Simulation summary

Calculations on Pb substituting for In in InGa2 (space group Fd-3m) (1 in 8) with HSEsol (remark: doubtful) yield a DOS near EF (about ±0.4 eV) of 0.433 states/eV per atom.

Calculations on a neutral nitrogen-on-carbon antisite (N(C)) in Y₄CNO₂ (space group I4/mmm) (periodic cell with 32 atoms) with LDA yield a DOS near EF (about ±0.4 eV) of 0.216 states/eV per atom.

With r2SCAN+D3(BJ)-ATM, we obtain for the neutral carbon vacancy (V(C)) (next to 3 Nb and 3 Y) in Y₂Nb₂C₃ (space group P-1) (periodic cell with 35 atoms) a DOS near EF (about ±0.4 eV) of 0.469 states/eV per atom.

With LDA, we obtain for gold substituting for platinum (Au(Pt)) (site 2 of 4) in TiPt₄Ni₃Si₈ (space group Pm) (1 out of 8) a DOS near EF (about ±0.4 eV) of 0.437 states/eV per atom.

Calculations on MnAl₃ (space group P4₂/mnm) with LDA yield a DOS near EF (about ±0.4 eV) of 0.531 states/eV per atom, a spin polarisation near the Fermi level of 13.36 % and a maximum local spin moment of 0.659 μB.

Calculations on Zr2Ta2WC5 (space group Cm) with MS0 yield a DOS near EF (about ±0.4 eV) of 0.284 states/eV per atom.

With r2SCAN+SOC, we obtain for RhCu₈ (space group I4/mmm) a DOS near EF (about ±0.4 eV) of 0.439 states/eV per atom.

Calculations on MnFeIr₆ (space group P4/mmm) with r2SCAN yield a DOS near EF (about ±0.4 eV) of 0.907 states/eV per atom, a spin polarisation near the Fermi level of 45.89 % and a maximum local spin moment of 3.142 μB.